Calculated properties

With DFT-r2SCAN, we obtain for Ni5Al6 (No. 71) a reflectivity at 589 nm of 40.32 %, an index of refraction n for 589 nm light of 2.174, an Im(ñ) at 589 nm of 2.120, an index of refraction n for 193 nm light of 1.696 and an Im(ñ) at 193 nm of 2.388.
With HSE06+BSE, we obtain for CsRbLa2O4 (P-6m2) (-3% uniaxial strain along [1-100]) a reflectivity at 589 nm of 11.99 % and an index of refraction n for 589 nm light of 2.059.
With DFT-HSE06, we obtain for MgAl2O4 spinel (Fd-3m) (-0.75% uniaxial strain along [111]) a reflectivity at 589 nm of 5.798 %, an index of refraction n for 589 nm light of 1.634, an Im(ñ) at 589 nm of 0.000, an index of refraction n for 193 nm light of 1.784 and an Im(ñ) at 193 nm of 0.000. In experiments on unstrained MgAl2O4 (spinel, Fd-3m), the refractive index is 1.715 (at 589 nm).
Calculations on Mo2IrCo5 (No. 38) with DFT-PBEsol yield a reflectivity at 589 nm of 65.92 % and an index of refraction n for 193 nm light of 1.017.